crystal	space group	method	density [g/cm³]	cohesive energy [eV/atom]	states at Fermi level [per eV per atom]
La5Sr4C18	C2/c, monoclinic	r2SCAN meta-GGA	4.32	6.28	0.26